DFT results

According to RPBE//r²SCAN+rVV10, the reaction O-H* + ZrCp(NMe2)3 → O-Zr(C5H5)(NMe2)2* + HNMe2 (first ligand exchange) on amorphous InGaZnO4 with 6.9 OH per nm² (1.16 nm² cell) (remark: not checked against measurements; one patch of a glass that a learned potential made) has an energy change on reactant adsorption (adsorbed minus separated) of 0.29 eV, a reaction energy from separated reactants to separated products of -0.12 eV, a reaction energy ΔE at the best site sampled, with reactants and products at infinite separation of -0.85 eV, a pre-desorption reaction energy E_rxn (vs. separated reactants) of 0.13 eV and an E_des of the gas-phase product of -0.25 eV.